{"compound": "Si3 Ti2", "space_group": "P6_3/mmc", "system": "V_Si^{×} defect (7-fold site), 40-atom cell, Si-rich", "method": "DFT (PBEsol)", "E_form [eV]": 2.4}
{"compound": "Cu2In3", "space_group": "P-3m1", "system": "neutral In vacancy (6-fold site), 30-atom cell, In-rich", "method": "PET-MAD-S 1.6 (machine-learned potential)", "E_form [eV]": 0.5}